DFT results

Zn2CuAl3 in P-3m1 was studied in HSE06, where its density of states within about 0.2 eV of the Fermi level equals 0.353 states/eV per atom.
Within PBEsol, Na2PbHgCl6 in R3 (-1.5% uniaxial deformation along [1-100]) is found to have an energy relative to the unstrained cell of 0.357 meV/atom and a uniaxial stress, positive in tension of -0.287 GPa.
Within PET-OMAD-S (machine-learned potential), Cd2SiSeS3 in P1 (on the lattice of Hg2SiSeS3) is found to have a lowest optical phonon at the zone centre (negative if imaginary) of 61.22 cm⁻¹.
Within LDA, GaAl4P4N in P1 (remark: doubtful: it includes the strain energy of another functional's geometry) is found to have an energy of mixing from GaAl4P5 and GaAl4N5 in the I-4 structure of 84.53 meV/atom.
Within CAM-B3LYP, β-bismuth tetratitanate is found to have a computed band gap of 6.61 eV. As measured, Bi2Ti4O11 (monoclinic, C2/c) has an optical gap of 3.24 eV (powder, UV-Vis diffuse reflectance).
Within PBEsol, InGa2P2As in I-4m2 is found to have a hole mass (harmonic mean over directions) of 0.127 m_e, a shear modulus (Hill average) of 41.45 GPa, a Young's modulus (Hill average) of 104.6 GPa, an elastic constant C11 of 135.8 GPa and an elastic constant C12 of 28.24 GPa.
Ta5Rh in Cmmm was studied in PBEsol, where its bulk modulus equals 226 GPa.
Within GW (G0W0 from r2SCAN), Pb3Sn2SeTe4 in R-3m is found to have a computed band gap of 0.60 eV.
Ni7Ag in Fm-3m was studied in PBEsol, where its volume equals 11.2 Å³ per atom.
Within vdW-DF3-opt1, YBiOS2 in Ima2 is found to have a volume of 20.2 Å³ per atom.
Within HISS, Ga6P2As3Sb in P3m1 is found to have a computed smallest direct gap of 0.621 eV.
Zr2WIn in P4/mmm was studied in PBEsol, where its elastic constant C13 equals 106.1 GPa, its elastic constant C33 equals 147.8 GPa, its elastic constant C44 equals 61.84 GPa, its Poisson's ratio (Hill average) equals 0.322, its longitudinal speed of sound in a polycrystal equals 4.498 km/s and its transverse speed of sound in a polycrystal equals 2.303 km/s.
SiSb2S4 in R-3m was studied in r2SCAN+rVV10, where its volume equals 22.3 Å³ per atom.
Within PET-MAD-S 1.6 (machine-learned potential), Nb6MoW5 in Imm2 is found to have a shear modulus (Hill average) of 61.45 GPa, a Young's modulus (Hill average) of 164.3 GPa, a highest zone-centre vibration of the computed cell of 211.1 cm⁻¹, an energy of mixing from NbW and NbMo in the Fd-3m structure of 0.786 meV/atom, a Poisson's ratio (Hill average) of 0.337 and a longitudinal speed of sound in a polycrystal of 4.409 km/s.
tetragonal WO3 in P4/ncc (-1% biaxial strain in the (001) plane) was studied in HISS, where its computed band gap equals 3.00 eV. In the lab, unstrained WO3 (monoclinic I (γ-WO3), P21/c) shows a band gap of 2.79 eV (powder, sheet-like crystals, mainly {002} facets).
SnGe4SSe4 in R3m (-3% uniaxial strain along [0001]) was studied in LDA (remark: doubtful: it relaxed to a cell whose proportions differ from the given one's by over 8%), where its volume equals 21.5 Å³ per atom.
scandium(III) selenide (Sc2Se3) in Immm (+0.5% uniaxial deformation along [010]) was studied in PBEsol, where its energy relative to the unstrained cell equals 0.233 meV/atom and its uniaxial stress, positive in tension equals 0.744 GPa.
Within PBEsol, BeCd2Hg2Te5 in P1 is found to have a formation energy of -0.27 eV per atom.
ordered Sc0.5Al0.5N in P4/mmm ((001)-plane biaxial strain: -1.2%) was studied in r2SCAN, where its volume equals 9.9 Å³ per atom.
ordered SrRu2GeAs0.5P0.5 in Amm2 was studied in PBEsol, where its computed band gap equals 0.00 eV.
TaRu5Si4 in P4/mmm (8 GPa) was studied in SCAN+rVV10, where its density of states within about 0.2 eV of the Fermi level equals 0.319 states/eV per atom.
Within PBEsol, Na2TaBiO6 in R3 is found to have a lowest optical phonon at the zone centre (negative if imaginary) of 40.64 cm⁻¹, a mean electronic relative permittivity of 5.954, a long-wavelength refractive index (mean over directions) of 2.440 and a birefringence (extraordinary less ordinary index) of 0.046.
CIn4Cl6O in R3m was studied in rVV10 (remark: doubtful), where its hole mass (harmonic mean over directions) equals 1.151 m_e.
Be2SeTe in I-42d (+2.25% biaxial strain in the (100) plane, other dimensions held) was studied in PBEsol (remark: without LO-TO splitting), where its highest zone-center phonon frequency equals 546 cm⁻¹.
SrGe2Te3 in P-3m1 (lattice fixed to that of SrSn2Te3) was studied in PBEsol (remark: doubtful), where its mean electronic relative permittivity equals 18.47 and its long-wavelength refractive index (mean over directions) equals 4.298.
Within r2SCAN, Be3ZnSe3Te in Pm is found to have a mean electron effective mass of 0.41 electron masses.
Zr2VCN in C2 was studied in PBEsol, where its bulk modulus equals 220 GPa.
SnZrCl6 in R-3 was studied in r2SCAN (remark: doubtful), where its hole mass (harmonic mean over directions) equals 1.582 m_e.
Within r2SCAN, ordered CaSn0.5Si0.5As2 in I-4 is found to have a lowest optical phonon at the zone centre (negative if imaginary) of 46.86 cm⁻¹.
Si3GeO8 in P1 was studied in r2SCAN, where its volume equals 16.1 Å³ per atom.
CaCu2P in I-4m2 was studied in rev-vdW-DF2, where its formation energy equals -0.46 eV per atom.
Within PBEsol, Heusler ScNi2Sn in Fm-3m is found to have a resistivity at 300 K of 40.3 μΩ cm.